First-principles data

hexagonal tantalum mononitride (P$\bar{6}$2m, hexagonal), $\mathrm{B_{i}}$ migration, stable site: B on an N site with the N kicked out, topmost saddle for [001] hopping, B next to 1 N, host N pushed off-site; DFT (r2SCAN); Bader charge of B 0.32 e; Bader volume of B 8.0 Å³
pristine AlN(10$\bar{1}$0), B atom (bonded to 3 F, and to N of the surface) of intact adsorbed BF3, adsorbed at an areal density of 1.08/nm²; r2SCAN on r2SCAN+rVV10 geometries (remark: at best metastable, as a reacted form is lower; a bond of the surface opens); Bader charge of B (ground state) 2.39 e; Bader charge of B (with the core hole, counting its charge) 1.88 e; adsorbate's gain of Bader electrons with the core hole (which overstates the charge transfer) 0.83
an extra B atom in amorphous TiSi, relaxed from the largest voids, mean over sites; DFT (r2SCAN) (remark: a learned potential made the glass); Bader charge of B (at the easiest hop's saddle) -1.71 e; Bader volume of B (at the easiest hop's saddle) 13.4 Å³; magnetic moment of B (at the easiest hop's saddle) 0 μB; distance from B to its nearest atom (at the easiest hop's saddle) 2.07 Å
an extra B atom in amorphous W64B20N16, relaxed from the largest voids, mean over sites; DFT (r2SCAN) (remark: a learned potential made the glass); Bader charge of B (at rest) -0.36 e; Bader volume of B (at rest) 7.9 Å³; magnetic moment of B (at rest) 0 μB; distance from B to its nearest atom (at rest) 1.70 Å